Calculations on MoPd8 (I4/mmm) (-1.5% biaxial strain in the (001) plane) with MACE-MPA-0 (machine-learned potential) yield an average volume per atom of 15.2 A^3/atom.

With mBEEF, we obtain for rubidium osmium oxide (Rb4OsO4) (C2/m) (remark: doubtful) a mh* (harmonic average over directions) of 6.448 m_e.

Calculations on Ga2S2Te (R-3m) with HSE06+D3(BJ) yield a computed E_gap of 0.00 eV.

With PBEsol, we obtain for rutile-type ruthenium(IV) oxide an elastic tensor component C33 of 579.0 GPa, an elastic tensor component C44 of 115.4 GPa and a Poisson's ratio νH in the Hill approximation of 0.347.